First-principles data

According to DFT-PBEsol, NbRh3 in Pm-3m (+1.5% biaxial strain in the (110) plane) has a softest optical mode frequency at q = 0 (negative if unstable) of 133.4 1/cm.
According to HSEsol, In2PdNi in P4/mmm (+4.5% shear strain between [001] and [100]) has a softest optical mode frequency at q = 0 (negative if unstable) of 57.12 1/cm.
According to DFT-PBEsol, Au2KP2 in #139 has a softest optical mode frequency at q = 0 (negative if unstable) of 35.14 1/cm.
At the SevenNet-l3i5 (machine-learned potential) level, InKO2 in #166 (on the lattice of KLuO2) shows a softest optical mode frequency at q = 0 (negative if unstable) of 97.46 1/cm.
At the DFT-PBEsol level, CsMgAs in P4/nmm shows a softest optical mode frequency at q = 0 (negative if unstable) of 57.90 1/cm.
According to DFT-r2SCAN, rutile VO2 (remark: doubtful) has a softest optical mode frequency at q = 0 (negative if unstable) of -293.2 1/cm.
According to Stillinger-Weber (force field), Zn3CdSe3Te in #25 (+2.4% uniaxial strain along [010], other dimensions held) has a softest optical mode frequency at q = 0 (negative if unstable) of 63.27 1/cm.
According to optB88-vdW, AgCaSeCl in #166 (remark: doubtful: it relaxed to a cell whose proportions differ from the given one's by over 8%) has a softest optical mode frequency at q = 0 (negative if unstable) of 60.14 1/cm.
At the HISS level, Fr4Na4Te3Se in I4mm shows a softest optical mode frequency at q = 0 (negative if unstable) of 28.31 1/cm.
At the DFT-HSE06 level, NiLaAs in #194 shows a softest optical mode frequency at q = 0 (negative if unstable) of 89.01 1/cm.
At the DFT-r2SCAN level, ScNaO2 in #122 shows a softest optical mode frequency at q = 0 (negative if unstable) of 179.2 1/cm, an average high-frequency dielectric constant of 3.016, a directionally averaged long-wavelength refractive index of 1.737 and a Δn (n_e − n_o) of 0.056.
According to PET-OMat-S (machine-learned potential), Hg2SnGeP4 in I-4 has a softest optical mode frequency at q = 0 (negative if unstable) of 34.56 1/cm.
At the DFT-r2SCAN level, AlCo3Sc2 in #166 shows a softest optical mode frequency at q = 0 (negative if unstable) of 70.70 1/cm.
According to PET-OMat-S (machine-learned potential), Ca2La4Sn2ON in I4/mmm has a softest optical mode frequency at q = 0 (negative if unstable) of 49.87 1/cm.
According to r2SCAN+rVV10, SnZrSe3Te in #156 (on the lattice of ZrTiSe3Te) has a softest optical mode frequency at q = 0 (negative if unstable) of 25.48 1/cm.
According to EAM (force field), Mo3TaTi2 in #65 (+2% uniaxial strain along [100]) has a softest optical mode frequency at q = 0 (negative if unstable) of 88.54 1/cm.